Crystal; Space group; Case; Theory; Remark; Calculated band gap Eg [eV]
TiRhCu2; #139; (100) face, 7.1 Å thin film; hybrid DFT (HSE06); -; 0.00
SrMgPd4Sn2; #166; (11-20) face, 6.8 Å thin film; hybrid DFT (HSE06); -; 0.00
TiNb2Mo; Fm-3m; (110) surface, 11.3 Å film; hybrid DFT (HSE06); -; 0.00
IrGe4; #68; (001) face, 5.7 Å thin film; hybrid DFT (HSE06); -; 0.00
dimanganese arsenide; -; slab model of the (110) surface, ca. 8 Å thick, outermost manganese exchanged for copper; HISS; -; 0.00
Pb2Ti3O8; #12; (110) face, 16.0 Å thin film; LDA+U; -; 2.56
BaIrSnGe; P4/nmm; (100) surface, 8.4 Å film; hybrid DFT (HSE06); -; 0.00
Sn2PbP2Se6; #147; -; DFT (PBEsol); doubtful: the gap is so narrow that the bands may be crossed or inverted; 0.08
InAl2As3; #31; (100) face, 6.2 Å thin film; hybrid DFT (HSE06); -; 1.06
Te2Se; #186; two-dimensional crystal, 1 layer thick; HISS+SOC; -; 0.91
AgCdGaTe3; Cm; (010) surface, 6.7 Å film; hybrid DFT (HSE06); -; 1.91
Nb3Ru4Cu; #139; -; r²SCAN+rVV10+SOC; -; 0.00
Pd8Au2Te; #12; (100) face, 20.6 Å thin film; BLYP; -; 0.00
YScAsTe; #160; -; HSEsol; -; 0.00
Hf3Ti2S2Se8; #12; -; mBEEF; -; 0.34
CoSiGe; #216; -; HSEsol; -; 0.00